## MnZr6Cl15 (Im-3m)
r2SCAN+rVV10 results
formation energy: -1.96 eV per atom

## MgHfRhCu (F-43m)
r2SCAN results
permittivity at 633 nm (ε1): -0.01
permittivity at 633 nm (ε2): 7.2

## TlAgPu2Br8 (P2/m)
HSE06 results
calculated band gap: 2.86 eV

## La2CoGaC (P4/mmm)
r2SCAN results
states at the Fermi level: 0.45 per eV per atom

## K4La3PuO8 (R-3m)
r2SCAN+U results
formation energy: -2.90 eV per atom

## La5RuGa2 (Pbam)
r2SCAN results
volume: 29.4 Å³ per atom

## C12H20CuN10O6 (P-1)
r2SCAN+rVV10 shifted to the HSE06 gap results
refractive index at long wavelengths: 1.69
electronic permittivity: 2.86
refractive index at 589 nm: 1.72
birefringence at long wavelengths: 0.338
birefringence at 589 nm: 0.361
Abbe number: 39

## CsCaErCl6 (P312)
r2SCAN+rVV10 results
electron mass (in the ab plane): 3.3 m_e
electron mass (along c): 7.5 m_e

## AgAl2Te3Br (Cm)
r2SCAN+rVV10 results
volume: 32.0 Å³ per atom

## AgMgVO4 (I-4)
r2SCAN results
distance to the next valence band: 0.27 eV

## SrFe4Si6 (I-42m)
r2SCAN results
net magnetic moment: 0.00 μB per atom

## Y3Sc5 (P4/mmm)
r2SCAN results
magnetisation: 0.018 T
spin polarisation at Fermi level: -4 %